DFT results

## W7Co (space group Cmmm)
PBEsol results
total magnetic moment per atom: 0.21 μB per atom

## Ca2NiAs2O8 (space group C2/m)
PBE+U results
total magnetic moment per atom: 0.00 μB per atom